Calculations on RbAg3Au2 (space group P6/mmm) with DFT (r2SCAN) yield a lowest principal resistivity ρ_min at room temperature (phonon scattering only) of 4.73 μΩ·cm, a resistivity anisotropy ρ_max/ρ_min of 3.14, an electrical resistivity due to phonon scattering at 77 K, calculated with Ziman's formula and the r2SCAN functional of 1.96 μΩ·cm, a phonon-limited temperature coefficient of resistivity α (r2SCAN, 300 K) of 0.340 % per K, a Drude momentum relaxation time at room temperature calculated with r²SCAN of 17.8 fs and a r2SCAN plasma frequency of 5.63 eV. Calculations on Sc4AsSe3 (space group P6_3/mmc) with DFT-PBEsol yield a lowest principal resistivity ρ_min at room temperature (phonon scattering only) of 24.73 μΩ·cm, a resistivity anisotropy ρ_max/ρ_min of 2.53, a phonon-limited electrical resistivity at 77 K from the Ziman formula of 4.21 μΩ·cm, a relative temperature coefficient of the electron-phonon resistivity, d(ln ρ)/dT, at room temperature of 0.372 % per K, an electron mean free time in the Drude model at room temperature of 15.0 fs and an unscreened plasma energy ħω_p calculated with the PBEsol functional of 3.24 eV. Calculations on MgCoAl4 (space group Pmma) with DFT-PBEsol yield a lowest principal resistivity ρ_min at room temperature (phonon scattering only) of 9.49 μΩ·cm, a resistivity anisotropy ρ_max/ρ_min of 2.52, a phonon-limited electrical resistivity at 77 K from the Ziman formula of 1.66 μΩ·cm, a relative temperature coefficient of the electron-phonon resistivity, d(ln ρ)/dT, at room temperature of 0.392 % per K, an electron mean free time in the Drude model at room temperature of 18.9 fs and an unscreened plasma energy ħω_p calculated with the PBEsol functional of 4.10 eV. With DFT (r2SCAN), we obtain for HoIr3B2 (space group P6/mmm) a lowest principal resistivity ρ_min at room temperature (phonon scattering only) of 30.40 μΩ·cm. With DFT-PBEsol, we obtain for Co23B6 (space group Fm-3m) a lowest principal resistivity ρ_min at room temperature (phonon scattering only) of 25.00 μΩ·cm, an average phonon-limited current spin polarization of 79 %, an absolute value of the average spin polarisation of the phonon-limited current of 79 % and a maximum current spin polarization in any direction (electron–phonon scattering only) of 79 %. Calculations on DyCuIn (space group P-62m) with DFT (r2SCAN) yield a lowest principal resistivity ρ_min at room temperature (phonon scattering only) of 14.77 μΩ·cm. Calculations on GdMnNi2Cu2 (space group Cmmm) with DFT-PBEsol yield a lowest principal resistivity ρ_min at room temperature (phonon scattering only) of 12.96 μΩ·cm, an average phonon-limited current spin polarization of -45 %, an absolute value of the average spin polarisation of the phonon-limited current of 45 % and a maximum current spin polarization in any direction (electron–phonon scattering only) of 48 %. With DFT-PBEsol, we obtain for Ti4Ag9C3 (space group R-3m) a lowest principal resistivity ρ_min at room temperature (phonon scattering only) of 6.43 μΩ·cm, a resistivity anisotropy ρ_max/ρ_min of 4.13, a phonon-limited electrical resistivity at 77 K from the Ziman formula of 1.22 μΩ·cm, a relative temperature coefficient of the electron-phonon resistivity, d(ln ρ)/dT, at room temperature of 0.404 % per K, an electron mean free time in the Drude model at room temperature of 27.3 fs and an unscreened plasma energy ħω_p calculated with the PBEsol functional of 4.57 eV. Calculations on HfZr5C6 (space group C2/m) with DFT (r2SCAN) yield a lowest principal resistivity ρ_min at room temperature (phonon scattering only) of 17.40 μΩ·cm. With DFT (r2SCAN), we obtain for ScGe (scandium monogermanide) (space group Pnma) (spin-orbit: if heavy) a lowest principal resistivity ρ_min at room temperature (phonon scattering only) of 10.37 μΩ·cm, a resistivity anisotropy ρ_max/ρ_min of 5.91, a phonon-limited resistivity at 77 K from the Ziman formula (r2SCAN, including any spin-orbit correction) of 2.55 μΩ·cm, a relative increase in electron-phonon resistivity with temperature at room temperature in r²SCAN (spin-orbit correction included, if any) of 0.378 % per K, an electron transport relaxation time τ_tr at room temperature (Drude model, r2SCAN, incl. any SOC correction) of 16.3 fs and a Drude plasma energy at the r2SCAN level, with any correction for the spin-orbit interaction of 3.74 eV. Calculations on Fe3CoNi4 (space group P4/mmm) with DFT-PBEsol yield a lowest principal resistivity ρ_min at room temperature (phonon scattering only) of 2.44 μΩ·cm, an average phonon-limited current spin polarization of 89 %, an absolute value of the average spin polarisation of the phonon-limited current of 89 % and a maximum current spin polarization in any direction (electron–phonon scattering only) of 89 %. Calculations on C54 titanium disilicide (spin-orbit: if heavy) with DFT (r2SCAN) yield a lowest principal resistivity ρ_min at room temperature (phonon scattering only) of 10.33 μΩ·cm, a resistivity anisotropy ρ_max/ρ_min of 1.13, a phonon-limited resistivity at 77 K from the Ziman formula (r2SCAN, including any spin-orbit correction) of 0.73 μΩ·cm, a relative increase in electron-phonon resistivity with temperature at room temperature in r²SCAN (spin-orbit correction included, if any) of 0.424 % per K, an electron transport relaxation time τ_tr at room temperature (Drude model, r2SCAN, incl. any SOC correction) of 15.5 fs and a Drude plasma energy at the r2SCAN level, with any correction for the spin-orbit interaction of 5.32 eV. Calculations on PdAs2 (palladium diarsenide) (space group Pnnm) with DFT-PBEsol yield a lowest principal resistivity ρ_min at room temperature (phonon scattering only) of 18.16 μΩ·cm, a resistivity anisotropy ρ_max/ρ_min of 1.19, a phonon-limited electrical resistivity at 77 K from the Ziman formula of 2.97 μΩ·cm, a relative temperature coefficient of the electron-phonon resistivity, d(ln ρ)/dT, at room temperature of 0.365 % per K, an electron mean free time in the Drude model at room temperature of 19.7 fs and an unscreened plasma energy ħω_p calculated with the PBEsol functional of 3.58 eV. Calculations on FeNi6Zn (space group P4/mmm) with DFT-PBEsol yield a lowest principal resistivity ρ_min at room temperature (phonon scattering only) of 3.31 μΩ·cm, an average phonon-limited current spin polarization of 82 %, an absolute value of the average spin polarisation of the phonon-limited current of 82 % and a maximum current spin polarization in any direction (electron–phonon scattering only) of 84 %. With DFT (r2SCAN), we obtain for Cu6AsSe (space group P4mm) (spin-orbit: if heavy) a lowest principal resistivity ρ_min at room temperature (phonon scattering only) of 22.51 μΩ·cm, a resistivity anisotropy ρ_max/ρ_min of 2.09, a phonon-limited resistivity at 77 K from the Ziman formula (r2SCAN, including any spin-orbit correction) of 5.39 μΩ·cm, a relative increase in electron-phonon resistivity with temperature at room temperature in r²SCAN (spin-orbit correction included, if any) of 0.348 % per K, an electron transport relaxation time τ_tr at room temperature (Drude model, r2SCAN, incl. any SOC correction) of 8.4 fs and a Drude plasma energy at the r2SCAN level, with any correction for the spin-orbit interaction of 4.63 eV. Calculations on GdFeNiCu (space group R3m) with DFT-PBEsol yield a lowest principal resistivity ρ_min at room temperature (phonon scattering only) of 71.98 μΩ·cm, an average phonon-limited current spin polarization of -74 %, an absolute value of the average spin polarisation of the phonon-limited current of 74 % and a maximum current spin polarization in any direction (electron–phonon scattering only) of 74 %. With DFT-PBEsol, we obtain for Co3Ni (space group Pm-3m) a lowest principal resistivity ρ_min at room temperature (phonon scattering only) of 2.03 μΩ·cm, an average phonon-limited current spin polarization of 92 %, an absolute value of the average spin polarisation of the phonon-limited current of 92 % and a maximum current spin polarization in any direction (electron–phonon scattering only) of 92 %. Calculations on Sr4O3 (space group R-3m) (spin-orbit: if heavy) with DFT (r2SCAN) yield a lowest principal resistivity ρ_min at room temperature (phonon scattering only) of 40.31 μΩ·cm, a resistivity anisotropy ρ_max/ρ_min of 420.93, a phonon-limited resistivity at 77 K from the Ziman formula (r2SCAN, including any spin-orbit correction) of 8.96 μΩ·cm, a relative increase in electron-phonon resistivity with temperature at room temperature in r²SCAN (spin-orbit correction included, if any) of 0.376 % per K, an electron transport relaxation time τ_tr at room temperature (Drude model, r2SCAN, incl. any SOC correction) of 31.0 fs and a Drude plasma energy at the r2SCAN level, with any correction for the spin-orbit interaction of 1.62 eV. Calculations on TiMn2Co6Si3 (space group Immm) with DFT-PBEsol yield a lowest principal resistivity ρ_min at room temperature (phonon scattering only) of 29.16 μΩ·cm, an average phonon-limited current spin polarization of 100 %, an absolute value of the average spin polarisation of the phonon-limited current of 100 % and a maximum current spin polarization in any direction (electron–phonon scattering only) of 100 %. With DFT (r2SCAN), we obtain for NaSc4B4O2N (space group P-3m1) (spin-orbit: if heavy) a lowest principal resistivity ρ_min at room temperature (phonon scattering only) of 45.00 μΩ·cm, a resistivity anisotropy ρ_max/ρ_min of 16.85, a phonon-limited resistivity at 77 K from the Ziman formula (r2SCAN, including any spin-orbit correction) of 2.53 μΩ·cm, a relative increase in electron-phonon resistivity with temperature at room temperature in r²SCAN (spin-orbit correction included, if any) of 0.501 % per K, an electron transport relaxation time τ_tr at room temperature (Drude model, r2SCAN, incl. any SOC correction) of 13.6 fs and a Drude plasma energy at the r2SCAN level, with any correction for the spin-orbit interaction of 2.34 eV. With DFT-PBEsol, we obtain for Mn2Al3 (space group I4/mmm) a lowest principal resistivity ρ_min at room temperature (phonon scattering only) of 24.06 μΩ·cm, an absolute value of the average spin polarisation of the phonon-limited current of 0.00 % and a maximum current spin polarization in any direction (electron–phonon scattering only) of 0.00 %. With DFT (r2SCAN), we obtain for YCu2Si2 (space group I4/mmm) (spin-orbit: if heavy) a lowest principal resistivity ρ_min at room temperature (phonon scattering only) of 9.56 μΩ·cm, a resistivity anisotropy ρ_max/ρ_min of 1.05, a phonon-limited resistivity at 77 K from the Ziman formula (r2SCAN, including any spin-orbit correction) of 1.24 μΩ·cm, a relative increase in electron-phonon resistivity with temperature at room temperature in r²SCAN (spin-orbit correction included, if any) of 0.389 % per K, an electron transport relaxation time τ_tr at room temperature (Drude model, r2SCAN, incl. any SOC correction) of 19.1 fs and a Drude plasma energy at the r2SCAN level, with any correction for the spin-orbit interaction of 5.10 eV. With DFT-PBEsol, we obtain for Nb2C (space group P-3m1) a lowest principal resistivity ρ_min at room temperature (phonon scattering only) of 33.64 μΩ·cm, a resistivity anisotropy ρ_max/ρ_min of 1.06, a phonon-limited electrical resistivity at 77 K from the Ziman formula of 4.32 μΩ·cm, a relative temperature coefficient of the electron-phonon resistivity, d(ln ρ)/dT, at room temperature of 0.401 % per K, an electron mean free time in the Drude model at room temperature of 13.4 fs and an unscreened plasma energy ħω_p calculated with the PBEsol functional of 3.23 eV. With DFT-PBEsol, we obtain for NiRuAl2 (space group P4/mmm) a lowest principal resistivity ρ_min at room temperature (phonon scattering only) of 4.11 μΩ·cm, a resistivity anisotropy ρ_max/ρ_min of 1.24, a phonon-limited electrical resistivity at 77 K from the Ziman formula of 0.42 μΩ·cm, a relative temperature coefficient of the electron-phonon resistivity, d(ln ρ)/dT, at room temperature of 0.400 % per K, an electron mean free time in the Drude model at room temperature of 48.8 fs and an unscreened plasma energy ħω_p calculated with the PBEsol functional of 4.78 eV. With DFT (r2SCAN), we obtain for Tb2Ni6ZnAl8Si (space group Cmmm) a lowest principal resistivity ρ_min at room temperature (phonon scattering only) of 7.43 μΩ·cm, a resistivity anisotropy ρ_max/ρ_min of 3.13, an electrical resistivity due to phonon scattering at 77 K, calculated with Ziman's formula and the r2SCAN functional of 1.69 μΩ·cm, a phonon-limited temperature coefficient of resistivity α (r2SCAN, 300 K) of 0.383 % per K, a Drude momentum relaxation time at room temperature calculated with r²SCAN of 22.6 fs and a r2SCAN plasma frequency of 4.02 eV. Calculations on L10 MnGa with DFT-PBEsol yield a lowest principal resistivity ρ_min at room temperature (phonon scattering only) of 18.98 μΩ·cm, an absolute value of the average spin polarisation of the phonon-limited current of 0.00 % and a maximum current spin polarization in any direction (electron–phonon scattering only) of 0.00 %. Calculations on ScS (space group P63/mmc) (spin-orbit: if heavy) with DFT (r2SCAN) yield a lowest principal resistivity ρ_min at room temperature (phonon scattering only) of 18.98 μΩ·cm, a resistivity anisotropy ρ_max/ρ_min of 1.78, a phonon-limited resistivity at 77 K from the Ziman formula (r2SCAN, including any spin-orbit correction) of 2.69 μΩ·cm, a relative increase in electron-phonon resistivity with temperature at room temperature in r²SCAN (spin-orbit correction included, if any) of 0.391 % per K, an electron transport relaxation time τ_tr at room temperature (Drude model, r2SCAN, incl. any SOC correction) of 11.7 fs and a Drude plasma energy at the r2SCAN level, with any correction for the spin-orbit interaction of 3.95 eV. With DFT-PBEsol, we obtain for V4NiB4 (space group C2/m) a lowest principal resistivity ρ_min at room temperature (phonon scattering only) of 21.06 μΩ·cm, a resistivity anisotropy ρ_max/ρ_min of 1.69, a phonon-limited electrical resistivity at 77 K from the Ziman formula of 1.18 μΩ·cm, a relative temperature coefficient of the electron-phonon resistivity, d(ln ρ)/dT, at room temperature of 0.470 % per K, an electron mean free time in the Drude model at room temperature of 18.9 fs and an unscreened plasma energy ħω_p calculated with the PBEsol functional of 3.25 eV. Calculations on BaLa2Si2S2 (space group R-3m) (spin-orbit: if heavy) with DFT (r2SCAN) yield a lowest principal resistivity ρ_min at room temperature (phonon scattering only) of 26.27 μΩ·cm, a resistivity anisotropy ρ_max/ρ_min of 52.33, a phonon-limited resistivity at 77 K from the Ziman formula (r2SCAN, including any spin-orbit correction) of 4.54 μΩ·cm, a relative increase in electron-phonon resistivity with temperature at room temperature in r²SCAN (spin-orbit correction included, if any) of 0.391 % per K, an electron transport relaxation time τ_tr at room temperature (Drude model, r2SCAN, incl. any SOC correction) of 8.9 fs and a Drude plasma energy at the r2SCAN level, with any correction for the spin-orbit interaction of 3.75 eV. Calculations on Ca2ReC2 (space group Pnma) with DFT (r2SCAN) yield a lowest principal resistivity ρ_min at room temperature (phonon scattering only) of 17.03 μΩ·cm, a resistivity anisotropy ρ_max/ρ_min of 111.31, an electrical resistivity due to phonon scattering at 77 K, calculated with Ziman's formula and the r2SCAN functional of 6.03 μΩ·cm, a phonon-limited temperature coefficient of resistivity α (r2SCAN, 300 K) of 0.422 % per K, a Drude momentum relaxation time at room temperature calculated with r²SCAN of 42.7 fs and a r2SCAN plasma frequency of 1.51 eV. Calculations on Pd5TlTe2 (space group I4/mmm) with DFT (r2SCAN) yield a lowest principal resistivity ρ_min at room temperature (phonon scattering only) of 34.25 μΩ·cm, a resistivity anisotropy ρ_max/ρ_min of 3.89, an electrical resistivity due to phonon scattering at 77 K, calculated with Ziman's formula and the r2SCAN functional of 9.25 μΩ·cm, a phonon-limited temperature coefficient of resistivity α (r2SCAN, 300 K) of 0.346 % per K, a Drude momentum relaxation time at room temperature calculated with r²SCAN of 11.7 fs and a r2SCAN plasma frequency of 3.03 eV. With the Boltzmann equation for a metal (on r²SCAN's electron-phonon coupling, with PBEsol's spin-orbit correction), we obtain for PtTeSe (space group P3m1) (spin-orbit: if heavy) a lowest principal resistivity ρ_min at room temperature (phonon scattering only) of 50.08 μΩ·cm, a resistivity anisotropy ρ_max/ρ_min of 1.06, an electron transport relaxation time τ_tr at room temperature (Drude model, r2SCAN, incl. any SOC correction) of 15.6 fs and a r2SCAN square-wire resistivity ρ (w = 8 nm, T = 300 K, any SOC correction included) of 89.4 μΩ·cm.